Computed values

## BaSe₂S (P-42₁m)
HSE06 hybrid DFT results
calculated min. direct gap: 2.02 eV
calculated electronic band gap E_g with SOC included: 1.85 eV

## Pd3AgGe (Amm2)
r2SCAN meta-GGA results
magnetization M: 0.00 μB/atom

## Mn₂SiTe₄ (I-4)
r2SCAN+rVV10 results
G-modulus: 15 GPa
modulus of elasticity in tension: 40 GPa

## Zr₃N (zirconium nitride) (P6₃22)
r2SCAN meta-GGA results
G-modulus: 65.4 GPa
modulus of elasticity in tension: 170 GPa